Computed values

crystal	symmetry	functional	shear modulus [GPa]	Young modulus [GPa]
ZnRa₂TeO₆	P6₃mc, No. 186	r²SCAN	53	135